DFT results

When monoclinic GaSr$_2$SiN in P2$_1$/m, No. 11 is calculated with PET-OMat-S (machine-learned potential), the formation enthalpy is -0.61 eV per atom.

When Te on the I site (Te$_{I}$) (3-fold site) in rhombohedral Zr$_6$CI$_{12}$ in R$\bar{3}$, No. 148 (1 in 24) is calculated with DFT-HSE06, the calculated maximum gap around the Fermi energy is 1.127 eV and the calculated electronic gap between occupied and empty levels is 0.000 eV.

We ran DFT-r2SCAN on the (10$\bar{1}$0) trigonal Nb$_5$Ta$_4$ surface in P$\bar{3}$m1, No. 164 (8.0 Å film) and found that its calculated band gap is 0.00 eV.

We ran DFT-r2SCAN on the (100) surface of KAuCl2 in C2/m (12.2 Å film) and found that its valence band maximum below the vacuum level is 6.52 eV.

We ran PBEsol+D3(BJ) on the (100) orthorhombic potassium monophosphide surface in P2$_1$2$_1$2$_1$, No. 19 (12.0 Å film) and found that its valence band maximum below the vacuum level is 2.45 eV.

We ran DFT-PBEsol on tetragonal ZnNi$_{12}$Cr$_3$ in P4/mmm, No. 123 and found that its bulk modulus B$_0$ is 223 GPa.

When Sn on the Si site (Sn$_{Si}$) in hexagonal Ti$_3$SiN$_2$ in P6$_3$/mmc, No. 194 (1 in 8) is calculated with MS-PBEl, the density of states N(E) averaged over approximately E$_F$ ± 0.4 eV is 0.390 states/eV per atom.

When monoclinic AlScGaN$_2$P in Cm, No. 8 is calculated with PET-OMAD-S (machine-learned potential), the V/N is 14.9 Å³/atom.

We ran vdW-DF3-opt2 on a neutral Sn vacancy defect (Vac$_{Sn}$) (10-fold site) in rhombohedral Sn$_4$Ni$_3$ in R$\bar{3}$m, No. 166 (28-atom cell) and found that its density of states N(E) averaged over approximately E$_F$ ± 0.4 eV is 0.463 states/eV per atom.

We ran TM on Ge on the C site (Ge$_{C}$) in hexagonal ZnTa$_4$C$_2$P in P$\bar{6}$m2, No. 187 (1 in 8) and found that its density of states N(E) averaged over approximately E$_F$ ± 0.4 eV is 0.334 states/eV per atom.

We ran r²SCAN+D3(BJ) on monoclinic Nb$_2$PdSe$_2$S$_4$ in C2/m, No. 12 and found that its density of states N(E) averaged over approximately E$_F$ ± 0.4 eV is 0.158 states/eV per atom and its mixing energy relative to PdNb$_2$S$_6$ and PdNb$_2$Se$_6$ in the C2/m structure is -9.315 meV per atom.

When a neutral Pd vacancy defect (Vac$_{Pd}$) (site 1 of 5) in tetragonal CuPd$_{12}$Sb$_3$ in P4/mmm, No. 123 (32-atom cell) is calculated with DFT-r2SCAN, the density of states N(E) averaged over approximately E$_F$ ± 0.4 eV is 0.420 states/eV per atom.